{"compound": "BeCdSi2P4", "space_group": "I-4", "method": "PET-MAD-S 1.6 (machine-learned potential)", "E_f [eV per atom]": -0.33}
{"compound": "B2Al4N3As3", "space_group": "P3m1", "method": "PET-MAD-S 1.6 (machine-learned potential)", "E_f [eV per atom]": -0.34}
{"compound": "BaV2O6", "space_group": "C222", "method": "PBEsol", "E_f [eV per atom]": -2.67, "lab value": "formation enthalpy -2282 kJ/mol (298 K)"}
{"compound": "CsPb2F5", "space_group": "I4/mmm", "method": "PBEsol", "E_f [eV per atom]": -2.41}
{"compound": "Cs3F2Cl", "space_group": "P-3m1", "method": "MS1", "E_f [eV per atom]": -2.45}
{"compound": "Ba3As2", "space_group": "P-3m1", "method": "PBEsol", "E_f [eV per atom]": -1.09}
{"compound": "AsSb3Se3Te3", "space_group": "Pm", "method": "rVV10", "E_f [eV per atom]": -0.14}
{"compound": "W4TeSe7", "space_group": "Cm", "method": "r²SCAN+rVV10", "E_f [eV per atom]": -0.54}
{"compound": "Cd3PbSe4", "space_group": "R3m", "method": "LDA", "E_f [eV per atom]": -0.43}
{"compound": "Pb2Ge3", "space_group": "Imma", "method": "HSE06", "remark": "doubtful: it includes the strain energy of another functional's geometry", "E_f [eV per atom]": 0.24}
{"compound": "NbWMo2Si8", "space_group": "Pmmm", "method": "LDA", "remark": "doubtful: it includes the strain energy of another functional's geometry", "E_f [eV per atom]": -0.53}
{"compound": "Zr5NbN6", "space_group": "P-6m2", "method": "HSE06", "remark": "doubtful: it includes the strain energy of another functional's geometry", "E_f [eV per atom]": -1.70}
{"compound": "SrGeSO6", "space_group": "P312", "method": "RPA@r²SCAN", "E_f [eV per atom]": -1.85}
{"compound": "W2ReS5Te", "space_group": "Cm", "method": "r²SCAN+D3(BJ)", "E_f [eV per atom]": -0.64}
{"compound": "HfV2Ga4", "space_group": "I4/mmm", "method": "PET-OMAD-S (machine-learned potential)", "E_f [eV per atom]": -0.40}
{"compound": "Pb4C3Ge", "space_group": "I-42m", "method": "PET-MAD-S 1.6 (machine-learned potential)", "E_f [eV per atom]": 1.22}
{"compound": "SrCaO4", "space_group": "C2", "method": "r²SCAN+rVV10", "remark": "doubtful: it includes the strain energy of another functional's geometry", "E_f [eV per atom]": -2.21}
{"compound": "SnCuP", "space_group": "P-62m", "method": "LDA", "remark": "doubtful: it includes the strain energy of another functional's geometry", "E_f [eV per atom]": 0.16}
{"compound": "InGa2AlSb4", "space_group": "P-42m", "method": "r²SCAN", "E_f [eV per atom]": -0.23}
{"compound": "MgSnCu3Ag", "space_group": "R3m", "method": "HSE06", "E_f [eV per atom]": -0.10}
{"compound": "NaSnIrH6", "space_group": "P3m1", "method": "r²SCAN", "E_f [eV per atom]": -0.12}
{"compound": "SrZrSi2O7", "space_group": "Cmcm", "method": "PBEsol", "E_f [eV per atom]": -3.08}
{"compound": "Hf3Pd2Zn", "space_group": "P4mm", "method": "MACE-MPA-0 (machine-learned potential)", "E_f [eV per atom]": -0.50}
{"compound": "TaIr", "space_group": "Cmcm", "method": "rev-vdW-DF2", "E_f [eV per atom]": -0.59}
{"compound": "SrSnP2O8", "space_group": "P-3", "method": "r²SCAN", "E_f [eV per atom]": -2.60}
{"compound": "BeOsGe", "space_group": "I4mm", "method": "LDA", "E_f [eV per atom]": -0.21}
{"compound": "Sr3AsBi", "space_group": "Pmmn", "method": "SCAN+rVV10", "E_f [eV per atom]": -1.17}
{"compound": "CrRh2", "space_group": "C2/m", "method": "MACE-MPA-0 (machine-learned potential)", "E_f [eV per atom]": -0.05}
{"compound": "Hf2SiN", "space_group": "P63/mmc", "method": "SevenNet-0 (machine-learned potential)", "E_f [eV per atom]": -1.22}
{"compound": "VGeP", "space_group": "I4mm", "method": "PET-OMAD-S (machine-learned potential)", "E_f [eV per atom]": -0.44}
{"compound": "Ni2In-type CaH2", "space_group": "P63/mmc", "system": "started as P63/mmc", "method": "RPA@r²SCAN", "E_f [eV per atom]": -0.56, "lab value": "CaH2 (Pnma): formation enthalpy -186.2 kJ/mol (298 K)"}
{"compound": "AuHg2InTe4", "space_group": "I-42m", "method": "LDA", "E_f [eV per atom]": -0.15}